Compound; Symmetry; Case; Method; Remark; Result
PbS2; -; (010) film, about 10 Å thick, with Sn for the outermost Pb; DFT-PBEsol; -; ionisation energy 4.43 eV
TiTa3C3Si; Cm, No. 8; -; DFT-PBEsol; -; min. internuclear distance 2.094 Å
(100) MnInF3 surface; Ama2, No. 40; 8.1-Å-thick slab; BEEF-vdW; not the ground state; electron affinity (EA) 3.01 eV
Ga2AgPtSr; P4/nmm, No. 129; -; DFT-PBEsol; -; V/N 20.3 A^3/atom